First-principles data

1. perovskite SrTiO3 with 3 Ba for Sr in 4 formula units, lowest arrangement found, (001) film at +1% biaxial strain, space group Pmm2, pseudocubic axes a ≤ b: PBEsol on r²SCAN+rVV10 geometries (remark: not checked against measurements; for one orientation of the dopants) mean Born effective charge of Ba along a 2.81 e, mean Born effective charge of Ba along b 2.81 e, mean Born effective charge of Ba along c 2.73 e, mean Born effective charge of Sr along a 2.63 e, mean Born effective charge of Sr along b 2.63 e, mean Born effective charge of Sr along c 2.58 e
2. Ba-doped SrTiO₃ perovskite (1 Ba replacing Sr per 4 f.u.), (001) film at +2% biaxial strain, space group Pmm2, pseudocubic axes a ≤ b: PBEsol on r²SCAN+rVV10 geometries (remark: not checked against measurements; functionals give different space groups; for one orientation of the dopants) mean Born effective charge of Ba along a 2.78 e, mean Born effective charge of Ba along b 2.78 e, mean Born effective charge of Ba along c 2.70 e, mean Born effective charge of Sr along a 2.60 e, mean Born effective charge of Sr along b 2.60 e, mean Born effective charge of Sr along c 2.54 e